DFT results

Formula & Case & Method & Remark & Arrhenius activation energy for reaction from the adsorbed state (250 °C) [eV] & log10 of the first-order rate constant for reaction of the adsorbed species, in s⁻¹, at 250 °C & log10 k$_{r}$ (reverse reaction, k$_{r}$ in s⁻¹) at 250 °C & log10 of the reactive uptake coefficient at 250 °C \\
\hline
amorphous HfO$_{2}$ film surface with an areal OH density of 6.7/nm² & reaction O-H* + Hf(NMe2)4 → O-Hf(NMe2)3* + HNMe2 (Hf(NMe2)4 = tetrakis(dimethylamido)hafnium) at a full inhibitor layer of (dimethylamino)dimethyl(3,3,3-trifluoropropyl)silane (bound by SiMe2(C2H4CF3)(NMe2) + H* → SiC5H10F3* + C2H7N; 1.7 per nm²), in-plane cell area 1.19 nm², pressure of the gas 10 Pa & transition-state theory on optB88-vdW//r2SCAN+rVV10 & not checked against measurements; a surface atom is drawn up, over an unknown barrier; from a constrained structure, not a true saddle; one patch of a glass that a learned potential made; the top may be a constrained point on the way into the layer; with estimated vibrations & 0.92 & 0.4 & 7.2 & -9.7 \\